Computed values

LAK on r2SCAN geometries run on amorphous In-Ga-Zn oxide (In:Ga:Zn = 2:1:1), In atom (bonded to 6 O at 2.08 to 2.56 Å), defect-free, quenched sample 4 (remark: such values missed their lab check, which had only other elements; a learned potential made the glass) finished: ¹¹⁵In NQCC (C_Q) = -187 MHz